1. BaPb2HgF8 [No. 47]: r2SCAN with spin–orbit coupling valence spin splitting 0.00 meV, valence spin splitting coefficient α 0.00 eV Å, conduction spin splitting 0.00 meV, conduction spin splitting coefficient α 0.00 eV Å
2. Hf2ZrO [No. 9]: r²SCAN elastic constant (C11) 243 GPa, elastic constant (C12) 114 GPa, elastic constant (C13) 97.2 GPa, elastic constant (C22) 245 GPa, elastic constant (C23) 95.9 GPa, elastic constant (C33) 263 GPa